- KAlGeO4 in No. 173: HSE06 computed energy gap 5.70 eV
- Cu2TcO3 in No. 12: r²SCAN+rVV10 E_f -1.00 eV atom⁻¹